Simulation summary

## CsSeCN [Pnma]
r²SCAN+rVV10 results
electrons per atom (filled shells, Cs 5p): 6.0
band centre from the valence band top (filled shells, Cs 5p): -7.27 eV
electrons per atom (filled shells, C 2p): 2.2
band centre from the valence band top (filled shells, C 2p): -3.85 eV
electrons per atom (filled shells, N 2p): 3.7
band centre from the valence band top (filled shells, N 2p): -3.33 eV

## La$_{5}$P$_{4}$O [I4]
r²SCAN+rVV10 results
electrons per atom (filled shells, O 2p): 4.8
band centre from the Fermi level (filled shells, O 2p): -4.20 eV

## ZrNiGe [P2$_{1}$/m]
DFT (r2SCAN) results
electrons per atom (filled shells, Zr 4d): 3.1
band centre from the Fermi level (filled shells, Zr 4d): -2.63 eV
electrons per atom (filled shells, Ni 3d): 8.9
band centre from the Fermi level (filled shells, Ni 3d): -2.21 eV
electrons per atom (filled shells, Ge 4s): 1.3
band centre from the Fermi level (filled shells, Ge 4s): -9.60 eV

## BaSrIn2Sn2 [P63/mmc]
DFT (r2SCAN) results
electrons per atom (filled shells, Ba 5p): 5.9
band centre from the Fermi level (filled shells, Ba 5p): -13.96 eV
electrons per atom (filled shells, In 5s): 1.3
band centre from the Fermi level (filled shells, In 5s): -5.78 eV
electrons per atom (filled shells, In 5p): 2.3
band centre from the Fermi level (filled shells, In 5p): -2.77 eV

## Ca$_{2}$MgAu$_{3}$Ge$_{4}$ [P$\bar{4}$m2]
DFT (r2SCAN) results
electrons per atom (filled shells, Au 5d): 9.6
band centre from the Fermi level (filled shells, Au 5d): -5.21 eV
electrons per atom (filled shells, Ge 4s): 1.7
band centre from the Fermi level (filled shells, Ge 4s): -8.45 eV
electrons per atom (filled shells, Ge 4p): 3.4
band centre from the Fermi level (filled shells, Ge 4p): -3.01 eV

## MgAlON [Pca2$_{1}$]
DFT (r2SCAN) results
electrons per atom (filled shells, Al 3p): 0.8
band centre from the valence band top (filled shells, Al 3p): -3.08 eV
electrons per atom (filled shells, O 2p): 5.4
band centre from the valence band top (filled shells, O 2p): -3.50 eV
electrons per atom (filled shells, N 2p): 4.7
band centre from the valence band top (filled shells, N 2p): -1.67 eV

## Zr$_{3}$Ru$_{3}$Ge$_{2}$Si [P$\bar{6}$2m]
DFT (r2SCAN) results
electrons per atom (filled shells, Ge 4p): 3.0
band centre from the Fermi level (filled shells, Ge 4p): -3.50 eV
electrons per atom (filled shells, Si 3p): 2.7
band centre from the Fermi level (filled shells, Si 3p): -4.30 eV

## TmMn$_{2}$Ge$_{2}$ [I4/mmm]
DFT (r2SCAN) results
electrons per atom (filled shells, Tm 5d): 2.1
band centre from the Fermi level (filled shells, Tm 5d): -2.99 eV
electrons per atom (filled shells, Mn 3d): 5.7
band centre from the Fermi level (filled shells, Mn 3d): -3.08 eV
electrons per atom (filled shells, Ge 4s): 1.4
band centre from the Fermi level (filled shells, Ge 4s): -9.49 eV

## Sc$_{8}$NSe$_{3}$S$_{3}$ [R$\bar{3}$m]
DFT (r2SCAN) results
electrons per atom (filled shells, Sc 3d): 1.8
band centre from the Fermi level (filled shells, Sc 3d): -2.70 eV
electrons per atom (filled shells, N 2p): 4.2
band centre from the Fermi level (filled shells, N 2p): -4.48 eV
electrons per atom (filled shells, Se 4p): 4.7
band centre from the Fermi level (filled shells, Se 4p): -4.85 eV

## La$_{16}$Ni$_{8}$O$_{33}$ [I$\bar{4}$]
r²SCAN+U results
electrons per atom (filled shells, La 5d): 1.2
band centre from the Fermi level (filled shells, La 5d): -3.45 eV
electrons per atom (filled shells, La 4f): 0.2
band centre from the Fermi level (filled shells, La 4f): -2.55 eV
electrons per atom (filled shells, Ni 3d): 8.1
band centre from the Fermi level (filled shells, Ni 3d): -3.73 eV

## Ba$_{2}$NiTe$_{4}$O$_{10}$Cl$_{2}$ [P$\bar{1}$]
r²SCAN+U results
electrons per atom (filled shells, Ba 5p): 5.9
band centre from the valence band top (filled shells, Ba 5p): -10.54 eV
electrons per atom (filled shells, Ni 3d): 8.2
band centre from the valence band top (filled shells, Ni 3d): -2.55 eV
electrons per atom (filled shells, Te 5s): 1.4
band centre from the valence band top (filled shells, Te 5s): -8.21 eV

## Cr$_{3}$PdP$_{4}$ [Pm]
DFT (r2SCAN) results
electrons per atom (filled shells, Cr 3d): 5.1
band centre from the Fermi level (filled shells, Cr 3d): -2.47 eV
electrons per atom (filled shells, Pd 4d): 9.1
band centre from the Fermi level (filled shells, Pd 4d): -4.21 eV
electrons per atom (filled shells, P 3p): 3.6
band centre from the Fermi level (filled shells, P 3p): -4.21 eV

## ScFe$_{5}$Ga$_{7}$ [Imm2]
DFT (r2SCAN) results
electrons per atom (filled shells, Ga 4p): 2.3
band centre from the Fermi level (filled shells, Ga 4p): -3.97 eV

## Hg5Te4S [R3m]
r²SCAN+rVV10 results
electrons per atom (filled shells, S 3p): 5.0
band centre from the Fermi level (filled shells, S 3p): -3.04 eV

## CuMnSb$_{2}$Se$_{5}$ [Cmc2$_{1}$]
r²SCAN+rVV10 results
electrons per atom (filled shells, Cu 3d): 9.7
band centre from the Fermi level (filled shells, Cu 3d): -2.44 eV
electrons per atom (filled shells, Mn 3d): 5.3
band centre from the Fermi level (filled shells, Mn 3d): -3.29 eV
electrons per atom (filled shells, Sb 5s): 1.9
band centre from the Fermi level (filled shells, Sb 5s): -8.88 eV

## Ca$_{2}$ZnSnO$_{5}$ [Cmc2$_{1}$]
DFT (r2SCAN) results
electrons per atom (filled shells, Zn 3d): 9.9
band centre from the valence band top (filled shells, Zn 3d): -4.13 eV
electrons per atom (filled shells, Sn 5s): 0.7
band centre from the valence band top (filled shells, Sn 5s): -6.51 eV
electrons per atom (filled shells, Sn 5p): 0.9
band centre from the valence band top (filled shells, Sn 5p): -3.86 eV